Formula & Symmetry & System & Method & Remark & Result \\
\hline
α-cristobalite SiO$_{2}$(101) with single silanols (one OH per surface Si) at 4.9 per nm² & - & reaction O-SiH2(NEt2)* + H → O-SiH2* + HNEt2 (ligand's removal by a hydrogen atom; following O-H* + SiH2(NEt2)2 → O-SiH2(NEt2)* + HNEt2; the grafted Si is bonded to one O of the surface), 1.63 nm² cell & RPBE//r²SCAN+rVV10 & not checked against measurements & reaction energy from separated reactants to separated products -0.58 eV \\
gas-phase reaction Ge(NiPr2)4 → Ge(NHiPr)(NiPr2)3 + propene & - & - & transition-state theory on r²SCAN-D4//PBE0-D3(BJ) & not checked against measurements & base-10 logarithm of the high-pressure limiting rate constant (in s⁻¹) at 200 °C -15.2; base-10 logarithm of the high-pressure limiting rate constant (in s⁻¹) at 300 °C -10.3; base-10 logarithm of the high-pressure limiting rate constant (in s⁻¹) at 400 °C -6.8 \\
Cl on O's site in amorphous In-Ga oxide (In:Ga = 1:5) & - & at an O site originally bonded to Ga at 1.83 Å, Ga at 1.95 Å, Ga at 1.95 Å, Fermi level at the conduction band minimum, against ½Cl2 and ½O2 & DD-PBE0 & a learned potential made the glass; not checked against measurements; one site in one model & energy required to form the defect in charge state +1 2.59 eV; energy required to form the defect in charge state -1 2.63 eV \\
MoH$_{2}$ on Si-terminated Mo$_{5}$Si$_{3}$(110) & - & - & optB88-vdW//rev-vdW-DF2 & the same calculation in rev-vdW-DF2 missed its lab check & E$_{f}$ relative to Mo(s) and H$_{2}$(g) 0.56 eV \\
amorphous InGaZnO4 of low density (4.75 g/cm³) & - & O atom (bonded to 1 In, 1 Ga and 2 Zn; 3.04 Å from the defect) at an O vacancy holding two H (charge +2; as one H on metal and a hydroxyl; the missing O was bonded to 2 In and 1 Ga; nearest metals Ga at 1.7 Å, In at 2.0 Å, In at 2.3 Å, In at 3.6 Å and Zn at 4.6 Å) & HSE06 on r²SCAN geometries & such values missed their lab check; a learned potential made the glass & nuclear quadrupole coupling constant C_Q of ¹⁷O -3.08 MHz \\
CoSi$_{2}$ & Fm$\bar{3}$m & fluorite-type structure, under a constant hydrostatic pressure of 4 GPa, in tension along [111], other stresses relaxed, stress and strain counted from the hydrostatic state & r2SCAN meta-GGA & not checked against measurements; approximate; only a few wavevectors were tested & true stress at the onset of the first instability (soft phonon mode) 35.4 GPa; nominal tensile strain at the onset of instability 23.2 % \\
gas-phase ion-pair formation e⁻ + SiH2(iBu) → SiH2⁻ + iBu⁺ (rearranged) + e⁻ & - & - & ωB97M-V//ωB97X-D3(BJ) & not checked against measurements & reaction threshold energy from thermochemistry at 0 K 7.90 eV \\
Si$_{2}$Ti & Fddd & nitrogen interstitial defect, with a the shortest axis and c the longest & RPBE + defect scattering theory & not checked against measurements & Tr(Δρ$_{0}$)/(3c) (c → 0) 13.0 μΩ cm per at.% \\
scission of AlF$_{2}$I* into AlF$_{2}$* and I* on γ-TiAl(110) terminated by Al & - & - & RPBE//rev-vdW-DF2 & - & reaction barrier measured from the adsorbed reactant 0.23 eV; TS energy vs. gas-phase reactant -1.36 eV \\
gaseous B(CF3)2⁻ & - & triplet, anion of: bis(trifluoromethyl)boron & B2GP-PLYP-D3(BJ)//ωB97X-D3(BJ) & a ground state's spin is unsure & singlet energy relative to the triplet (without ZPE) 0.16 eV \\
acac* + N$_{2}$H$_{4}$* → Hacac* + NH$_{2}$NH* on Ru(0001) & - & Hacac: acetylacetone (enol), acac: acetylacetonate & rev-vdW-DF2 & close to its periodic image, so may depend on the cell's size & transition-state N–H bond length for the bond being broken 1.43 angstrom; transition-state O–H distance for the bond being formed 1.16 angstrom; ν$_{imag}$ of the transition state (magnitude, slab frozen) 726 cm-1; Bader charge on the adsorbate in the transition state (net) -1.05 e; ZPE correction to the forward barrier -0.13 eV \\
dissociative electron attachment to gas-phase MgFCl yielding MgCl⁻ + F & - & - & PBE0-D3(BJ)//ωB97X-D3(BJ) & not checked against measurements & reaction threshold energy from thermochemistry at 0 K 4.21 eV \\
the gas-phase reaction NbHCl4 → NbCl3 + HCl & - & - & r²SCAN-D4//PBE0-D3(BJ) & not checked against measurements & molar enthalpy of reaction, Δ_rH_m, at 298 K 184.0 kJ mol⁻¹ \\
Sn-doped polar orthorhombic HfO$_{2}$ (Pca2₁) with Sn on 12.5% of cation sites & - & stress-free, one quasi-random Hf28Sn4O64 cell, single domain, axis 1 the long one and 3 along the polarization as counted from fluorite & r2SCAN meta-GGA & not checked against measurements & elastic stiffness constant C$_{44}$ 94 GPa; elastic stiffness constant C$_{55}$ 76 GPa; elastic stiffness constant C$_{66}$ 127 GPa \\
gas-phase reaction B(NEt2)3 + HF → BF(NEt2)2 + HNEt2 & - & - & CCSD(T)//PBE0-D3(BJ) & not checked against measurements; the barrier from the reactants' complex may be much higher & one-step activation enthalpy at 298 K relative to the separated reactants 45.8 kJ mol⁻¹ \\
the reaction AlH(N(CH3)2)* → AlH* + N(CH3)2* on Al/Sc-terminated Al3Sc(111) & - & - & harmonic transition-state theory on optB88-vdW//rev-vdW-DF2 & the same calculation in rev-vdW-DF2 missed its lab check on barriers & lg(k$_{fwd}$/s⁻¹) at 200 °C -0.4; lg(k$_{fwd}$/s⁻¹) at 300 °C 1.9; lg(k$_{fwd}$/s⁻¹) at 400 °C 3.5; lg(k$_{rev}$/s⁻¹) at 300 °C, site-normalised, unit coverages 4.8 \\